DFT results

Formula	Symmetry	Case	Theory	Calculated band gap [eV]
HfAs	Cmcm, orthorhombic	(110) slab, 10.0 Å film	PBEsol	0.00
Zr2Ta2Rh	I4/mmm	(101) surface, 9.7 Å film	HSE06	0.00
AlSr2Te4	P2_1/m, monoclinic	-	PBEsol	0.00
Cu2CaSi	R-3m, rhombohedral	-	LDA	0.00
ZrPtSSe3	Pm	sheet, 3 layers	rVV10	0.27
L10 PtV	-	(110) slab, 17.0 Å film	WC	0.00
NbAsSe5	P2_1/m, monoclinic	free-standing 2D crystal, 1 layer	v2-sregTM	0.00
ordered In0.6Ga0.4P	Imm2, orthorhombic	(010) slab, 10.1 Å film	TASK	1.98